Simulation summary

r²SCAN+rVV10 predicts that chromium oxybromide (Pmmn, no. 59) has a rigidity modulus of 33.5 GPa and a Young modulus of 82.1 GPa.
r²SCAN+rVV10 gives KTaSe₃ (C2/m, no. 12) (NSP calculation) a rigidity modulus of 19 GPa and a Young modulus of 47.7 GPa.
r²SCAN+rVV10 gives ScBe₂CN (P3m1, no. 156) a rigidity modulus of 188 GPa and a Young modulus of 432 GPa.
GGA-PBE predicts that Rh₃Te₄ (C2/m, no. 12) has a rigidity modulus of 35 GPa and a Young modulus of 92 GPa.
r²SCAN+rVV10 predicts that CsSi2O3N (P6322) has a rigidity modulus of 64 GPa and a Young modulus of 157 GPa.
r²SCAN predicts that Zr5Tl3 (I4/mcm) (no spin) has a rigidity modulus of 46 GPa and a Young modulus of 122 GPa.
r²SCAN predicts that technetium mononitride (Imm2, no. 44) has a rigidity modulus of 58 GPa and a Young modulus of 162 GPa.
r²SCAN gives sodium hexafluorophosphate (R3̄, no. 148) a rigidity modulus of 10.9 GPa and a Young modulus of 25 GPa.
GGA-PBE predicts that TmAu₃ (P6₃/mmc, no. 194) has a rigidity modulus of 24.2 GPa and a Young modulus of 68 GPa.
r²SCAN predicts that TaNbCN (R3m, no. 160) (NSP calculation) has a rigidity modulus of 165 GPa and a Young modulus of 423 GPa.
r²SCAN predicts that LaNiAsO6 (P312) has a rigidity modulus of 67 GPa and a Young modulus of 178 GPa.
r²SCAN+rVV10 predicts that NaMg4Sb3 (R-3m) (no spin) has a rigidity modulus of 22 GPa and a Young modulus of 54 GPa.
r²SCAN+rVV10 predicts that RbBiAl2O6 (P312) has a rigidity modulus of 32.6 GPa and a Young modulus of 84.1 GPa.
r²SCAN gives La₂RhIn₈ (P4/mmm, no. 123) (NSP calculation) a rigidity modulus of 37 GPa and a Young modulus of 93 GPa.
r²SCAN+rVV10 predicts that Na2Se2 (P63/mmc) has a rigidity modulus of 14 GPa and a Young modulus of 36 GPa.
r²SCAN gives YPS (P2₁/m, no. 11) a rigidity modulus of 56 GPa and a Young modulus of 138 GPa.
r²SCAN gives Sc₂Ni₂Sn (P4/mbm, no. 127) a rigidity modulus of 44 GPa and a Young modulus of 117 GPa.
r²SCAN gives LiCoAl₂ (Fm3̄m, no. 225) a rigidity modulus of 77 GPa and a Young modulus of 191 GPa.
r²SCAN gives Gd₄NH₄ (P3̄m1, no. 164) a rigidity modulus of 33.3 GPa and a Young modulus of 87 GPa.
r²SCAN predicts that GdRu₄Ge₄Sb₂ (I4̄2m, no. 121) has a rigidity modulus of 46 GPa and a Young modulus of 126 GPa.
r²SCAN predicts that YNiIr₄ (P6̄m2, no. 187) has a rigidity modulus of 103 GPa and a Young modulus of 270 GPa.
r²SCAN predicts that LiBeAs (P4/nmm, no. 129) has a rigidity modulus of 37.6 GPa and a Young modulus of 92 GPa.
r²SCAN gives PaNiSi (P6̄m2, no. 187) a rigidity modulus of 58 GPa and a Young modulus of 154 GPa.
r²SCAN gives Zr2FeCo3Si4 (P-4m2) a rigidity modulus of 120.2 GPa and a Young modulus of 300 GPa.
r²SCAN gives BaCu2O4 (Cmmm) a rigidity modulus of 29 GPa and a Young modulus of 76 GPa.
r²SCAN predicts that LiV₃N₄ (Pnnm, no. 58) has a rigidity modulus of 195 GPa and a Young modulus of 475 GPa.
r²SCAN gives caesium periodate (I4₁/a, no. 88) a rigidity modulus of 7 GPa and a Young modulus of 19 GPa.
GGA-PBE gives TiTaCo (Fddd) a rigidity modulus of 41 GPa and a Young modulus of 114 GPa.
GGA-PBE gives rosiaite (lead metaantimonate) a rigidity modulus of 43 GPa and a Young modulus of 111 GPa.
r²SCAN predicts that HfAs (Fm3̄m, no. 225) has a rigidity modulus of 68 GPa and a Young modulus of 175 GPa.
r²SCAN gives NpCm2O5 (R-3m) a rigidity modulus of 62 GPa and a Young modulus of 165 GPa.
r²SCAN gives cobalt oxide hydroxide (Pmn2₁, no. 31) (NSP calculation) a rigidity modulus of 152 GPa and a Young modulus of 372 GPa.